r2SCAN+rVV10 run on ferroelectric Pca2_1 Hf0.5Zr0.5O2(001) film sandwiched between Mo(110) electrodes under short-circuit conditions, 8 cation planes thick, ordered alloy, bcc Mo strained to fit the film, abrupt single-domain model, polarization counted from cubic fluorite, with 1/2 F added for each outermost cation at its top interface, polarized toward the top interface, planes counted from the interface that the polarization points away from (remark: not checked against measurements) finished: electronic density of states D(EF) in cation layer 1 = 0.092 per eV per cation, electronic density of states D(EF) in cation layer 2 = 0.0050 per eV per cation, electronic density of states D(EF) in cation layer 3 = 0.00027 per eV per cation, electronic density of states D(EF) in cation layer 4 = 2.3e-05 per eV per cation, electronic density of states D(EF) in cation layer 5 = 3e-05 per eV per cation, electronic density of states D(EF) in cation layer 6 = 0.00036 per eV per cation
r2SCAN+rVV10 run on ferroelectric Pca2_1 Hf0.5Zr0.5O2(001) film sandwiched between W(110) electrodes under short-circuit conditions, 8 cation planes thick, ordered alloy, bcc W strained to fit the film, abrupt single-domain model, polarization counted from cubic fluorite, with 1/2 O removed and 1/2 F added for each outermost cation at its top interface, polarized away from the top interface, planes counted from the interface that the polarization points away from (remark: not checked against measurements) finished: electronic density of states D(EF) in cation layer 1 = 0.075 per eV per cation, electronic density of states D(EF) in cation layer 2 = 0.0037 per eV per cation, electronic density of states D(EF) in cation layer 3 = 0.00028 per eV per cation, electronic density of states D(EF) in cation layer 4 = 2.2e-05 per eV per cation, electronic density of states D(EF) in cation layer 5 = 5.4e-05 per eV per cation, electronic density of states D(EF) in cation layer 6 = 0.00059 per eV per cation
r2SCAN+rVV10 run on ferroelectric orthorhombic (Pca2_1) Hf0.5Zr0.5O2(111) sandwiched between short-circuited Rh(111) electrodes, 6 cation planes thick, ordered alloy, fcc Rh strained to fit the film, abrupt single-domain model, polarization counted from cubic fluorite, polarized from bottom to top, with one O vacancy just above cation plane 1 from the bottom (by its place in the cubic fluorite), on a site that is fourfold in the bulk, one per 45 Å², neutral cell, planes counted from the interface that the polarization points away from (remark: not checked against measurements) finished: electronic density of states D(EF) in cation layer 1 = 0.061 per eV per cation, electronic density of states D(EF) in cation layer 2 = 0.0034 per eV per cation, electronic density of states D(EF) in cation layer 3 = 0.00019 per eV per cation, electronic density of states D(EF) in cation layer 4 = 0.00022 per eV per cation, electronic density of states D(EF) in cation layer 5 = 0.0041 per eV per cation, electronic density of states D(EF) in cation layer 6 = 0.078 per eV per cation
r2SCAN+rVV10 run on ferroelectric Pca2_1 Hf0.5Zr0.5O2(111) film sandwiched between Ru(0001) electrodes under short-circuit conditions, 6 cation planes thick, ordered alloy, hcp Ru strained to fit the film, abrupt single-domain model, polarization counted from cubic fluorite, with 1 O removed for each outermost cation at its top interface, polarized away from the top interface, planes counted from the interface that the polarization points away from (remark: not checked against measurements) finished: electronic density of states D(EF) in cation layer 1 = 0.23 per eV per cation, electronic density of states D(EF) in cation layer 2 = 0.0093 per eV per cation, electronic density of states D(EF) in cation layer 3 = 0.00045 per eV per cation, electronic density of states D(EF) in cation layer 4 = 0.00042 per eV per cation, electronic density of states D(EF) in cation layer 5 = 0.0073 per eV per cation, electronic density of states D(EF) in cation layer 6 = 0.15 per eV per cation
r2SCAN+rVV10 run on (001)-oriented polar orthorhombic Hf0.5Zr0.5O2 (space group Pca2_1) between short-circuited tantalum-terminated TaN(111) electrodes, 8 cation planes thick, ordered alloy, rock-salt TaN strained to fit the film, abrupt single-domain model, polarization counted from cubic fluorite, polarized from bottom to top, with one O moved from the film's outermost layer into the electrode at the bottom interface, one per 79 Å², neutral cell, planes counted from the interface that the polarization points away from (remark: not checked against measurements; an electrode reconstructed; the defect is spread over several sites) finished: electronic density of states D(EF) in cation layer 1 = 0.21 per eV per cation, electronic density of states D(EF) in cation layer 2 = 0.0094 per eV per cation, electronic density of states D(EF) in cation layer 3 = 0.00077 per eV per cation, electronic density of states D(EF) in cation layer 4 = 8.9e-05 per eV per cation, electronic density of states D(EF) in cation layer 5 = 5.8e-05 per eV per cation, electronic density of states D(EF) in cation layer 6 = 0.00076 per eV per cation
r2SCAN+rVV10 run on ferroelectric Pca2_1 Hf0.5Zr0.5O2(001) film sandwiched between Re(0001) electrodes under short-circuit conditions, 8 cation planes thick, ordered alloy, hcp Re strained to fit the film, abrupt single-domain model, polarization counted from cubic fluorite, planes counted from the interface that the polarization points away from (remark: not checked against measurements; the electrode is strained by up to 5.5%) finished: electronic density of states D(EF) in cation layer 1 = 0.15 per eV per cation, electronic density of states D(EF) in cation layer 2 = 0.0074 per eV per cation, electronic density of states D(EF) in cation layer 3 = 0.00035 per eV per cation, electronic density of states D(EF) in cation layer 4 = 3.1e-05 per eV per cation, electronic density of states D(EF) in cation layer 5 = 4.8e-05 per eV per cation, electronic density of states D(EF) in cation layer 6 = 0.00050 per eV per cation
r2SCAN+rVV10 run on a shorted capacitor of wurtzite AlN (0001) between Ti-ended TiN(111) electrodes, 12 cation planes thick, rock-salt TiN strained to fit the film, abrupt single-domain model, planes counted from the interface that the polarization points away from (remark: not checked against measurements) finished: electronic density of states D(EF) in cation layer 1 = 0.027 per eV per cation, electronic density of states D(EF) in cation layer 2 = 0.0016 per eV per cation, electronic density of states D(EF) in cation layer 3 = 0.00022 per eV per cation, electronic density of states D(EF) in cation layer 4 = 2e-05 per eV per cation, electronic density of states D(EF) in cation layer 5 = 1.5e-06 per eV per cation, electronic density of states D(EF) in cation layer 6 = 3e-07 per eV per cation
r2SCAN+rVV10 run on short-circuited metal-insulator-metal stack (metal: Pt(111), insulator: wurtzite Al0.67Sc0.33N(0001)), 8 cation planes thick, ordered alloy with zigzag chains of the rarer cation, at +2% biaxial strain, fcc Pt strained to fit the film, abrupt single-domain model, planes counted from the interface that the polarization points away from (remark: not checked against measurements) finished: electronic density of states D(EF) in cation layer 1 = 0.022 per eV per cation, electronic density of states D(EF) in cation layer 2 = 0.0051 per eV per cation, electronic density of states D(EF) in cation layer 3 = 0.00058 per eV per cation, electronic density of states D(EF) in cation layer 4 = 0.00019 per eV per cation, electronic density of states D(EF) in cation layer 5 = 0.00038 per eV per cation, electronic density of states D(EF) in cation layer 6 = 0.0013 per eV per cation